Calculated properties

| Compound | System | Functional | Remark | Result |
|---|---|---|---|---|
| fragmentation of adsorbed CCCCC into CCC and C2 adspecies on Si-terminated NiSi2(111) | - | RPBE//rev-vdW-DF2 | the surface itself rearranges | forward barrier Ea,fwd, referenced to the adsorbed reactant 1.13 eV |
| the reaction CH3CH(CH3)NH2* → CH3CH(CH3)NH* + H* on Ni/Si-terminated NiSi(111) | - | r²SCAN+rVV10//rev-vdW-DF2 | not checked against measurements | reaction energy with each species adsorbed separately -0.42 eV |
| baddeleyite-type hafnia | substitutional tellurium on the oxygen site, 3-fold Hf-coordinated O site, mean distance 2.08 Å, total magnetic moment 0 μB for q = 0 and 1 μB for q = -1 | r²SCAN | - | ΔQ in the one-dimensional configuration coordinate diagram (0/-1) 2.32 amu^½ Å; max. atomic displacement, 0/-1 0.16 Å |
| Cl/Pd(110) with 7.0 Cl atoms nm⁻² adsorbed on the originally clean surface | reaction 1/2 Cl2(g) → Cl(surface), surface unit cell of 0.86 nm² | rev-vdW-DF2//r²SCAN+rVV10 | r2SCAN+rVV10 missed its lab check; its electronic state is in doubt; r2SCAN+rVV10's magnetism here may be an artefact | integral reaction energy at this coverage, averaged from zero coverage -1.77 eV; average reaction energy from 4.7 per nm² to this coverage -1.46 eV |
| (111)-oriented CoSi2 with a bare surface ending in the atomic planes Si, Co, Si | surface Co atom (bonded to 7 Si, and to Mo of the adsorbate; 0.5 Å below the adsorbate-free surface's top heavy atom) beside intact adsorbed MoO2Cl2, at a coverage of 0.91/nm² | PBEsol ΔSCF on r²SCAN+rVV10 geometries | its lab check passed, but had no case like this; partly dissociated, with a bond stretched by over 18% | Co 2p3/2 binding energy shift relative to the substrate peak -0.10 eV |
| elementary step Al(CH3CH(CH2)CH3)Cl* → CH3CH(CH2)CH3* + AlCl* on RuAl(100) (Al termination) | - | RPBE//rev-vdW-DF2 | - | forward barrier Ea,fwd, referenced to the adsorbed reactant 0.91 eV |
| the gas-phase reaction BCl2(NEtMe) → BHCl2 + MeN=CHMe | - | transition-state theory on PBE0-D3(BJ) | not checked against measurements | log10 of the high-pressure-limit rate constant in s⁻¹ at 200 °C -13.3; log10 of the high-pressure-limit rate constant in s⁻¹ at 300 °C -8.7; log10 of the high-pressure-limit rate constant in s⁻¹ at 400 °C -5.4 |
| amorphous InGaZnO4 cooled from the melt at 270 K/ps | Ga atom (bonded to 4 O; 3.01 Å from the defect) at an O vacancy holding one H (charge +1; as H on metal; the missing O was bonded to 2 In and 1 Ga; nearest metals Ga at 1.9 Å, In at 2.1 Å, In at 2.5 Å, Ga at 3.5 Å and In at 3.5 Å) | r²SCAN | such values missed their lab check; a learned potential made the glass | ⁷¹Ga quadrupole coupling C_Q (eQV_zz/h) 19.7 MHz; EFG asymmetry parameter η 0.64 |
| amorphous Al2O3 with 7.2 OH per 100 Å² of surface | reaction C2F3O2* + H* → CF3COOH at a full inhibitor layer of CF3COOH (bound by CF3COOH + OH* → C2O2F3* + H2O; 3.6 per nm²), 1.11 nm² surface unit cell | transition-state theory on HSE06-D3(BJ)//r²SCAN+rVV10 | r2SCAN+rVV10 missed its lab check on layers' densities and losses; one patch of a glass that a learned potential made; the loss may only thin the layer; the slab has a lower form | base-10 logarithm of the per-site net rate in s⁻¹ at 150 °C, assuming no competing reactions 0.2; base-10 logarithm of the per-site net rate in s⁻¹ at 250 °C, assuming no competing reactions 3.6; base-10 logarithm of the per-site net rate in s⁻¹ at 350 °C, assuming no competing reactions 5.8; base-10 logarithm of the per-site net rate in s⁻¹ at 450 °C, assuming no competing reactions 7.2 |
| gaseous Mo(NtBu)2Br | name: bromobis(tert-butylimido)molybdenum | ωB97M-V without VV10//ωB97X-D3(BJ) | not checked against measurements | α_iso (static, electronic) 27.9 Å^3 |
| the reaction CHCCHCC* → CCHCC* + CH* on Ru(0001) | - | harmonic transition-state theory on RPBE//rev-vdW-DF2 | - | log₁₀ of the forward rate constant kf (s⁻¹) at 200 °C 0.7; log₁₀ of the forward rate constant kf (s⁻¹) at 300 °C 2.9; log₁₀ of the forward rate constant kf (s⁻¹) at 400 °C 4.5; log10 of the reverse rate constant in s⁻¹ at 300 °C, per site at unit coverages 3.1 |
| gas-phase reaction WCl5 + SiH3OSiOSiH3 → W(SiCl(OSiH3)2)Cl4 | second reactant: a molecular model of a twofold Si, which is a silylene; surface modeled: silica | PW6B95-D3(BJ)//ωB97X-D3(BJ) | not checked against measurements; the new group bends back onto the metal, which a surface may not allow; strong spin-orbit coupling is left out; the bond is only partly broken in the product | reaction enthalpy ΔHr (298 K) -188.7 kJ mol⁻¹ |